DFT results

Formula  Case  Theory  Remark  Shortest distance from the molecule's N to the surface's Cu [angstrom]  Shortest distance from the molecule's Mn to the surface's Cu [angstrom]  max. Δd/d_0 of the molecule's Mn-N bonds on adsorption [%]  Bader net charge of the adsorbate [e]
bare Cu(111) surface  bis(N,N'-diisopropylacetamidinato)manganese adsorbed, 1.48 nm² periodic slab model  r²SCAN+rVV10  crowded by its periodic images; the adsorbed molecule has a nearly broken bond  2.01  2.54  68  -0.02